Computed values

## BaAgBi (space group P63/mmc), neutral Ba vacancy, 24-atom cell, from the pure elements
DFT-PBEsol results
defect formation enthalpy ΔHf: 3.90 eV

## MoReS3Te (space group P3m1), point defect Vac_{Te}^0, 24-atom supercell, elemental reference states
PBE+D3(BJ) results
defect formation enthalpy ΔHf: 0.28 eV

## TaGe2 (space group P3212), neutral Ta-on-Ge antisite, 27-atom cell, Ge-rich
DFT-PBEsol results
defect formation enthalpy ΔHf: 2.43 eV

## PtCuAl4 (space group I422), point defect Vac_{Al}^0, 24-atom supercell, elemental reference states
SevenNet-0 (machine-learned potential) results
defect formation enthalpy ΔHf: 0.73 eV

## ordered SnS1.5Se0.5 (space group P3m1), point defect Se_{S}^0 (site 3 of 6), 36-atom supercell, elemental reference states
MACE-MPA-0 (machine-learned potential) results
remark: doubtful: it includes the strain energy of another functional's geometry
defect formation enthalpy ΔHf: 0.11 eV

## Ti2W2Cu (space group Cm), neutral W vacancy (site 2 of 2), 25-atom cell, from the pure elements
SevenNet-0 (machine-learned potential) results
remark: doubtful: it relaxed to a cell whose proportions differ from the given one's by over 8%
defect formation enthalpy ΔHf: 1.96 eV

## Ru2Al3 (space group I4/mmm), point defect Al_{Ru}^0, Al-rich limit, 25-atom supercell
DFT-PBEsol results
defect formation enthalpy ΔHf: -0.10 eV

## ordered Sn0.25Si0.75 (space group R3m), point defect Vac_{Sn}^0, Si-rich limit, 28-atom supercell
DFT (LDA) results
remark: doubtful: it includes the strain energy of another functional's geometry
defect formation enthalpy ΔHf: 3.84 eV

## TiNbSi4 (space group Amm2), neutral Nb-on-Ti antisite, 30-atom cell, from the pure elements
DFT-PBEsol results
defect formation enthalpy ΔHf: 0.59 eV

## CaFCl (space group P63/mmc), point defect Vac_{F}^0, 24-atom supercell, elemental reference states
PBE+D3 results
remark: doubtful: a missing or small moment may come from starting with too little spin, or none
defect formation enthalpy ΔHf: 6.98 eV

## 4H-germanium, point defect Vac_{Ge}^0 (site 1 of 2), 32-atom supercell, elemental reference states
DFT-PBE results
remark: doubtful
defect formation enthalpy ΔHf: 2.14 eV

## ScNbC2 (space group R-3m), neutral Nb vacancy, 28-atom cell, from the pure elements
DFT-r2SCAN results
defect formation enthalpy ΔHf: 9.60 eV